formula	space group	method	result
α-silver gallate	R3̄m	DFT (r2SCAN)	electric field gradient (EFG) V_zz at silver nuclei -17.7 ×10²¹ V/m²; Ag-site field-gradient asymmetry parameter 0.00; electric field gradient (EFG) V_zz at gallium nuclei 3.12 ×10²¹ V/m²; Ga-site field-gradient asymmetry parameter 0.00; Ga quadrupolar coupling constant C_Q (absolute value) 12.9 MHz; position of the highest-frequency peak in the gallium NQR spectrum 6.45 MHz
RbK₂Au₃As₂	R3̄m	r²SCAN+rVV10	electric field gradient (EFG) V_zz at rubidium nuclei -2.91 ×10²¹ V/m²; Rb-site field-gradient asymmetry parameter 0.00; Rb quadrupolar coupling constant C_Q (absolute value) 9.39 MHz; position of the highest-frequency peak in the rubidium NQR spectrum 4.70 MHz; electric field gradient (EFG) V_zz at potassium nuclei 0.82 ×10²¹ V/m²; K-site field-gradient asymmetry parameter 0.00
Mg₃CoPd₂Sn₃	P6̄2m	DFT (r2SCAN)	electric field gradient (EFG) V_zz at magnesium nuclei -0.62 ×10²¹ V/m²; Mg-site field-gradient asymmetry parameter 0.44; Mg quadrupolar coupling constant C_Q (absolute value) 3.00 MHz; position of the highest-frequency peak in the magnesium NQR spectrum 0.868 MHz; electric field gradient (EFG) V_zz at cobalt nuclei 9.70 ×10²¹ V/m²; Co-site field-gradient asymmetry parameter 0.01
MgInF₃	C2/m	r²SCAN+rVV10	electric field gradient (EFG) V_zz at magnesium nuclei -0.64 ×10²¹ V/m²; Mg-site field-gradient asymmetry parameter 0.54; Mg quadrupolar coupling constant C_Q (absolute value) 3.06 MHz; position of the highest-frequency peak in the magnesium NQR spectrum 0.874 MHz; electric field gradient (EFG) V_zz at indium nuclei -13.9 ×10²¹ V/m²; In-site field-gradient asymmetry parameter 0.06
Sc₆PtP₂S₃	C2/m	DFT (r2SCAN)	electric field gradient (EFG) V_zz at phosphorus nuclei -0.24 ×10²¹ V/m²; P-site field-gradient asymmetry parameter 0.62
Pt₂Ga₂Al	P3̄m1	DFT (r2SCAN)	electric field gradient (EFG) V_zz at gallium nuclei -7.91 ×10²¹ V/m²; Ga-site field-gradient asymmetry parameter 0.00; Ga quadrupolar coupling constant C_Q (absolute value) 32.7 MHz; position of the highest-frequency peak in the gallium NQR spectrum 16.4 MHz; electric field gradient (EFG) V_zz at aluminum nuclei 4.59 ×10²¹ V/m²; Al-site field-gradient asymmetry parameter 0.00
NaTlCrO₄	P2₁/m	DFT (r2SCAN)	electric field gradient (EFG) V_zz at sodium nuclei -0.58 ×10²¹ V/m²; Na-site field-gradient asymmetry parameter 0.07; Na quadrupolar coupling constant C_Q (absolute value) 1.45 MHz; position of the highest-frequency peak in the sodium NQR spectrum 0.727 MHz; electric field gradient (EFG) V_zz at thallium nuclei -9.28 ×10²¹ V/m²; Tl-site field-gradient asymmetry parameter 0.04
CsBaHg₄	P6/mmm	DFT (r2SCAN)	electric field gradient (EFG) V_zz at cesium nuclei -4.13 ×10²¹ V/m²; Cs-site field-gradient asymmetry parameter 0.00; Cs quadrupolar coupling constant C_Q (absolute value) 0.342 MHz; position of the highest-frequency peak in the cesium NQR spectrum 0.073 MHz